Calculated properties

Crystal	Symmetry	Theory	Theoretical Eg [eV]
Mn2SbBi	R-3m	SOGGA	0.00